{"formula": "tetragonal Y₄ZrN₅", "sg": "I4/m", "case": "neutral V_Y defect, supercell size: 30 atoms", "xc": "r2SCAN", "mean outward shift of the defect site's first shell of neighbours [Å]": 0.175, "largest shift of a host atom [Å]": 0.242}
{"formula": "monoclinic Y₂Se₃", "sg": "C2/m", "case": "neutral V_Y defect (site 3 of 3), supercell size: 30 atoms", "xc": "r2SCAN", "mean outward shift of the defect site's first shell of neighbours [Å]": -0.180, "largest shift of a host atom [Å]": 1.252}
{"formula": "orthorhombic Ir₂AuZn₃", "sg": "Cmmm", "case": "neutral V_Ir defect, supercell size: 24 atoms", "xc": "r2SCAN", "remark": "doubtful: the result may have an error that comes from the set-up or the analysis", "mean outward shift of the defect site's first shell of neighbours [Å]": -0.048}
{"formula": "MgSnZn2O4", "sg": "Cm", "case": "neutral Zn vacancy (site 1 of 2), 32-atom cell", "xc": "r2SCAN", "mean outward shift of the defect site's first shell of neighbours [Å]": 0.332, "largest shift of a host atom [Å]": 0.800}
{"formula": "trigonal W₄STe₇", "sg": "P3m1", "case": "neutral V_Te defect (site 3 of 7), supercell size: 36 atoms", "xc": "r2SCAN+rVV10", "mean outward shift of the defect site's first shell of neighbours [Å]": -0.224, "largest shift of a host atom [Å]": 0.257}
{"formula": "tetragonal Y₂Au₃Al₄Sn", "sg": "P4̄m2", "case": "neutral V_Al defect (site 1 of 3), supercell size: 40 atoms", "xc": "r2SCAN", "mean outward shift of the defect site's first shell of neighbours [Å]": -0.025, "largest shift of a host atom [Å]": 0.040}
{"formula": "orthorhombic Ta₅Rh", "sg": "Cmmm", "case": "neutral Rh_Ta defect (next to 2 Rh and 12 Ta), supercell size: 36 atoms", "xc": "r2SCAN", "mean outward shift of the defect site's first shell of neighbours [Å]": -0.007, "largest shift of a host atom [Å]": 0.123}
{"formula": "cubic BaMnAl₃", "sg": "Pm3̄m", "case": "neutral Ba_Al defect, supercell size: 40 atoms", "xc": "PBEsol", "mean outward shift of the defect site's first shell of neighbours [Å]": 0.102, "largest shift of a host atom [Å]": 0.102}
{"formula": "triclinic Sn₆As₂Se₃S", "sg": "P1̄", "case": "neutral V_As defect, supercell size: 36 atoms", "xc": "r2SCAN", "mean outward shift of the defect site's first shell of neighbours [Å]": -0.006, "largest shift of a host atom [Å]": 0.374}
{"formula": "MgScHfFe", "sg": "P4mm", "case": "neutral Hf-on-Fe antisite, 32-atom cell", "xc": "r2SCAN", "mean outward shift of the defect site's first shell of neighbours [Å]": 0.168, "largest shift of a host atom [Å]": 0.170}
{"formula": "Ti3C2O", "sg": "C2/m", "case": "neutral C vacancy (site 3 of 3), 36-atom cell", "xc": "r2SCAN", "mean outward shift of the defect site's first shell of neighbours [Å]": 0.114, "largest shift of a host atom [Å]": 0.157}
{"formula": "tetragonal PtAg₅", "sg": "P4/mmm", "case": "neutral V_Pt defect, supercell size: 24 atoms", "xc": "r2SCAN", "mean outward shift of the defect site's first shell of neighbours [Å]": -0.045, "largest shift of a host atom [Å]": 0.074}
{"formula": "monoclinic Si", "sg": "P2₁/m", "case": "neutral V_Si defect (site 3 of 9), supercell size: 36 atoms", "xc": "HSE06", "remark": "doubtful: the cell, or its vacuum, may be too small for this result", "mean outward shift of the defect site's first shell of neighbours [Å]": 0.186, "largest shift of a host atom [Å]": 0.808}
{"formula": "tetragonal MnRh₂In", "sg": "P4/mmm", "case": "neutral Rh_In defect, -1% biaxial strain in the (001) plane, 32-atom supercell", "xc": "PBEsol", "mean outward shift of the defect site's first shell of neighbours [Å]": -0.024, "largest shift of a host atom [Å]": 0.107}
{"formula": "triclinic IrBiO₄", "sg": "P1̄", "case": "neutral V_Bi defect, supercell size: 36 atoms", "xc": "r2SCAN", "mean outward shift of the defect site's first shell of neighbours [Å]": -0.019, "largest shift of a host atom [Å]": 0.276}
{"formula": "Ga4AlP3Sb2", "sg": "Cm", "case": "neutral P vacancy (next to 1 Al and 3 Ga), 30-atom cell", "xc": "r2SCAN", "mean outward shift of the defect site's first shell of neighbours [Å]": -0.141, "largest shift of a host atom [Å]": 0.565}
{"formula": "rhombohedral Al₄Hf₂ZrC₆", "sg": "R3m", "case": "neutral V_C defect (site 1 of 6), supercell size: 52 atoms", "xc": "r2SCAN", "mean outward shift of the defect site's first shell of neighbours [Å]": 0.077, "largest shift of a host atom [Å]": 0.078}
{"formula": "Ta3V8Au", "sg": "P3m1", "case": "neutral Ta vacancy (next to 1 Au, 3 Ta and 12 V), 36-atom cell", "xc": "r2SCAN", "mean outward shift of the defect site's first shell of neighbours [Å]": 0.012, "largest shift of a host atom [Å]": 0.075}
{"formula": "rhombohedral Ti₄NbCN₄", "sg": "R3̄m", "case": "neutral V_Ti defect (next to 3 C and 3 N), supercell size: 40 atoms", "xc": "r2SCAN", "mean outward shift of the defect site's first shell of neighbours [Å]": 0.078, "largest shift of a host atom [Å]": 0.111}
{"formula": "tetragonal Hf₂TiPt₉", "sg": "P4/mmm", "case": "neutral Ti_Hf defect, supercell size: 24 atoms", "xc": "r2SCAN", "mean outward shift of the defect site's first shell of neighbours [Å]": -0.022, "largest shift of a host atom [Å]": 0.034}
{"formula": "trigonal WTiMo₂S₈", "sg": "P3m1", "case": "neutral V_S defect (site 7 of 8), supercell size: 36 atoms", "xc": "r2SCAN+D3(BJ)", "mean outward shift of the defect site's first shell of neighbours [Å]": 0.003, "largest shift of a host atom [Å]": 0.095}
{"formula": "Rb2MnHgCl6", "sg": "R-3", "case": "neutral Cl vacancy, 30-atom cell", "xc": "r2SCAN", "remark": "not the ground state", "mean outward shift of the defect site's first shell of neighbours [Å]": -0.979, "largest shift of a host atom [Å]": 1.949}
{"formula": "monoclinic Ag₂SbTe₂Se", "sg": "Cm", "case": "neutral V_Se defect, supercell size: 36 atoms", "xc": "PBEsol", "mean outward shift of the defect site's first shell of neighbours [Å]": 1.132, "largest shift of a host atom [Å]": 1.311}
{"formula": "rhombohedral Ti₄Rh₃", "sg": "R3̄", "case": "neutral Ti_Rh defect, supercell size: 28 atoms", "xc": "r2SCAN", "mean outward shift of the defect site's first shell of neighbours [Å]": 0.016, "largest shift of a host atom [Å]": 0.067}
{"formula": "monoclinic Li₂YScSe₄", "sg": "P2/m", "case": "neutral Y_Li defect (site 2 of 2), supercell size: 32 atoms", "xc": "r2SCAN", "mean outward shift of the defect site's first shell of neighbours [Å]": 0.032, "largest shift of a host atom [Å]": 0.184}
{"formula": "hexagonal MnCo₆P₄", "sg": "P6̄m2", "case": "neutral V_P defect (6-fold site), supercell size: 33 atoms", "xc": "r2SCAN", "mean outward shift of the defect site's first shell of neighbours [Å]": 0.020, "largest shift of a host atom [Å]": 0.392}
{"formula": "hexagonal YRh₆Si₄", "sg": "P6̄m2", "case": "neutral V_Si defect (9-fold site), supercell size: 33 atoms", "xc": "r2SCAN", "mean outward shift of the defect site's first shell of neighbours [Å]": -0.038, "largest shift of a host atom [Å]": 0.089}
{"formula": "rhombohedral Nb₂W₃Mo₂", "sg": "R3̄m", "case": "neutral Mo_Nb defect, supercell size: 28 atoms", "xc": "r2SCAN", "mean outward shift of the defect site's first shell of neighbours [Å]": -0.012, "largest shift of a host atom [Å]": 0.022}
{"formula": "CdHg3Te4", "sg": "I-42m", "case": "neutral Hg vacancy (site 1 of 2), 32-atom cell", "xc": "r2SCAN", "mean outward shift of the defect site's first shell of neighbours [Å]": -0.253, "largest shift of a host atom [Å]": 0.258}
{"formula": "triclinic InGa₃Al₂As₆", "sg": "P1", "case": "neutral V_Al defect, supercell size: 36 atoms", "xc": "r2SCAN", "mean outward shift of the defect site's first shell of neighbours [Å]": -0.198, "largest shift of a host atom [Å]": 0.239}
{"formula": "orthorhombic HfTa₃C₄", "sg": "Cmmm", "case": "neutral V_Ta defect (site 1 of 2), supercell size: 32 atoms", "xc": "r2SCAN", "mean outward shift of the defect site's first shell of neighbours [Å]": 0.081, "largest shift of a host atom [Å]": 0.099}
{"formula": "monoclinic In₇P₆As", "sg": "C2", "case": "neutral V_In defect (site 1 of 4), supercell size: 28 atoms", "xc": "r2SCAN", "mean outward shift of the defect site's first shell of neighbours [Å]": -0.251, "largest shift of a host atom [Å]": 0.410}